Within RPA+rSE@PBEsol//r2SCAN+rVV10, ZrCl₄-adsorbed hydroxylated anatase TiO₂ (001) surface, 4.7 terminal OH groups/nm² (adsorbed without dissociation, 0.78/nm²) (remark: not checked against measurements; the real surface's reconstruction is left out) is found to have an E_ads (negative for stable adsorption) of -2.94 eV.
Within ωB97M-V//r2SCAN+rVV10, AlBr3 adsorbed on hydroxylated α-Al2O3(0001), with 15.3 bridging OH per nm² (coverage 0.73 per nm², intact) (remark: not checked against measurements; counts from the monomer, though the vapour can be largely dimers) is found to have an E_ads (negative for stable adsorption) of -3.01 eV.
Within HSE06-D3//r2SCAN+rVV10, hexafluoroacetylacetone (enol) adsorbed on bare monoclinic ZrO2(-111) (coverage 0.75 per nm², intact) (remark: not checked against measurements; at best metastable, as a reacted form is lower in r2SCAN+rVV10) is found to have an E_ads (negative for stable adsorption) of -2.48 eV.
Within rev-vdW-DF2, N₂H₄ on Ru(0001) in the presence of preadsorbed acac (2.5 ligands/nm²) (1.59 nm² cell, acac: acetylacetonate) (remark: this method missed its lab check on clean surfaces) is found to have an adsorption energy (negative values indicate binding) of -2.28 eV.
NH2 adsorbed on bare Ni(111) (coverage 1.20 per nm², intact) was studied in vdW-DF2 (remark: the same calculation in r2SCAN+rVV10 missed its lab check), where its E_ads (negative for stable adsorption) equals -2.46 eV.
HCHO on Ni/Si-terminated NiSi(111) was studied in rev-vdW-DF2 (remark: this method missed its lab check), where its adsorption energy (negative values indicate binding) equals -2.24 eV and its formation energy referenced to gas-phase CH₄, H₂O and H₂ equals 0.10 eV.
Mo(N(CH3)2)4 adsorbed on Mo(110) precovered with 3.4 N(CH3)2 per nm² (slab area 1.75 × 10⁻¹⁴ cm² per cell) was studied in RPBE//rev-vdW-DF2 (remark: the same calculation in rev-vdW-DF2 missed its lab check on clean surfaces), where its adsorption energy (negative values indicate binding) equals 4.08 eV.
NEt3 adsorbed on amorphous SiO2 with 4.1 OH per nm² (coverage 0.69 per nm², intact) was studied in RPBE-D3//r2SCAN+rVV10 (remark: the same calculation in r2SCAN+rVV10 missed its lab check; one small patch, and a learned potential made the glass; the surface is metastable, as it has a lower form; at best metastable, as a reacted form is lower in r2SCAN+rVV10), where its E_ads (negative for stable adsorption) equals -1.03 eV.
Within rev-vdW-DF2//r2SCAN+rVV10, Sn(NMe2)4 adsorbed on bare InP(110) (adsorbed without dissociation, 0.68/nm²) (remark: the same calculation in r2SCAN+rVV10 missed its lab check; partly dissociated, with a bond stretched by over 18%; at best metastable, as a reacted form is lower in r2SCAN+rVV10) is found to have an E_ads (negative for stable adsorption) of -1.92 eV.
NH₃ adsorbed on Ir(111) already carrying 7.8 NH adsorbates per square nanometre (slab area 1.03 × 10⁻¹⁴ cm² per cell) was studied in r2SCAN+rVV10//rev-vdW-DF2 (remark: the same calculation in rev-vdW-DF2 missed its lab check on clean surfaces), where its adsorption energy (negative values indicate binding) equals -0.87 eV and its change in adsorption energy relative to the clean surface (positive = weaker binding) equals 0.61 eV.
AlMe3 adsorbed on β-Si3N4(0001) with 6.0 NH2 and 6.0 NH per nm² (coverage 0.67 per nm², intact) was studied in RPBE-D3//r2SCAN+rVV10 (remark: not checked against measurements; counts from the monomer, though the vapour can be largely dimers), where its E_ads (negative for stable adsorption) equals -1.37 eV.
butanal adsorbed on Si0.5Ge0.5(100)-(2×1), with one H on each dimer atom (coverage 0.82 per nm², intact) was studied in HSE06-D3//r2SCAN+rVV10 (remark: not checked against measurements; one random arrangement of the alloy; at best metastable, as a reacted form is lower in r2SCAN+rVV10), where its E_ads (negative for stable adsorption) equals -0.41 eV.